- antipolar o-Hf0.5Zr0.5O2 (Pbca) with Ce substituted at 18.8% of the cation sites, zero external stress, random alloy modelled by one Hf13Zr13Ce6O64 SQS: r2SCAN+rVV10 ECN(O) 3.4, mean O bond length 2.164 Å
- Pca2₁ Hf0.5Zr0.5O2 with 6.25% Sc on cation sites, compensated by vacancies on 1.56% of O sites, film orientation (111), -2% biaxial strain, Hf15Zr15Sc2O63 simulation cell, one quasi-random structure: r2SCAN+rVV10 ECN(O) 3.4, mean O bond length 2.120 Å
- Pca2_1 HfO2:(Al,Si) with 12.5% Al and 6.25% Si on the cation sublattice and 3.12% charge-compensating V_O on the O sublattice, zero external stress, random alloy modelled by one Hf26Al4Si2O62 SQS: r2SCAN+rVV10 ECN(O) 2.9, mean O bond length 2.030 Å
- Li/In co-substituted wurtzite ZnO with cation-site fractions of 16.7% Li and 16.7% In, zero external stress, random alloy modelled by one Zn32Li8In8O48 SQS: r2SCAN+rVV10 ECN(O) 3.9, mean O bond length 1.986 Å
- monoclinic (P21/c) HfO2 with La on 3.12% of the cation sites, Sc on 3.12% of the cation sites and compensating vacancies on 1.56% of the O sites, stress-free, one quasi-random Hf30LaScO63 cell: r2SCAN+rVV10 ECN(O) 3.4, mean O bond length 2.128 Å
- centrosymmetric orthorhombic Hf0.5Zr0.5O2 (space group Pbcn) with 6.25% of the cations replaced by Sn and 3.12% of the O sites left vacant without charge compensation, zero external stress, random alloy modelled by one Hf15Zr15Sn2O62 SQS: r2SCAN+rVV10 ECN(O) 2.9, mean O bond length 2.085 Å
- (Al, Ti)-codoped HfO2 in the antipolar Pbca structure (12.5% and 6.25% cation substitution, respectively, with compensating vacancies at 3.12% of O sites), zero external stress, random alloy modelled by one Hf26Al4Ti2O62 SQS: r2SCAN+rVV10 ECN(O) 3.3, mean O bond length 2.084 Å
- tetragonal (P42/nmc) HfO2 co-doped with 3.12 at.% Ba and 6.25 at.% Nb (cation basis), zero external stress, random alloy modelled by one Hf29Nb2BaO64 SQS: r2SCAN+rVV10 (remark: the tetragonal cell is distorted, and is tetragonal only on average) ECN(O) 3.3, mean O bond length 2.129 Å
- Pca2_1 ZrO2:(Al,Ce) with 6.25% Al and 3.12% Ce on the cation sublattice and 1.56% charge-compensating V_O on the O sublattice, zero external stress, random alloy modelled by one Zr29Al2CeO63 SQS: r2SCAN+rVV10 ECN(O) 3.3, mean O bond length 2.126 Å
- Pca2_1 HfO2:(Y,Ce) with 12.5% Y and 6.25% Ce on the cation sublattice and 3.12% charge-compensating V_O on the O sublattice, zero external stress, random alloy modelled by one Hf26Y4Ce2O62 SQS: r2SCAN+rVV10 (remark: the polar phase is strongly distorted) ECN(O) 3.4, mean O bond length 2.152 Å
- Hf0.5Zr0.5O2:Si (Pca2₁, Si on 6.25% of cation sites), polar-phase (001) in-plane lattice, ε∥ = 0%, this phase in its lowest-energy epitaxial orientation, single quasirandom Hf15Zr15Si2O64 supercell: r2SCAN+rVV10 ECN(O) 3.0, mean O bond length 2.077 Å
- polar orthorhombic (Pca21) ZrO2 with Ca on 6.25% of the cation sites and W on 6.25% of the cation sites, zero external stress, random alloy modelled by one Zr28Ca2W2O64 SQS: r2SCAN+rVV10 ECN(O) 3.2, mean O bond length 2.126 Å
- (La,Si):HfO2, tetragonal P42/nmc, 6.25% La plus 3.12% Si cation-site substitution with compensating vacancies on 1.56% of O sites, zero external stress, random alloy modelled by one Hf29La2SiO63 SQS: r2SCAN+rVV10 (remark: the tetragonal cell is distorted, and is tetragonal only on average) ECN(O) 3.2, mean O bond length 2.111 Å
- Hf0.5Zr0.5O2:Ti (Pca2₁, Ti on 6.25% of cation sites), film orientation (111), +3% biaxial strain, Hf15Zr15Ti2O64 simulation cell, one quasi-random structure: r2SCAN+rVV10 ECN(O) 3.2, mean O bond length 2.124 Å
- monoclinic (P21/c) HfO2 with Gd on 12.5% of the cation sites, Ti on 6.25% of the cation sites and compensating vacancies on 3.12% of the O sites, stress-free, one quasi-random Hf26Gd4Ti2O62 cell: r2SCAN+rVV10 ECN(O) 3.3, mean O bond length 2.120 Å
- Mg-doped m-Hf0.5Zr0.5O2 (P21/c), 3.12 cat% Mg, with 1.56% compensating O vacancies, polar-phase (001) in-plane lattice, ε∥ = +2%, this phase in its lowest-energy epitaxial orientation, single quasirandom Zr16Hf15MgO63 supercell: r2SCAN+rVV10 ECN(O) 3.4, mean O bond length 2.131 Å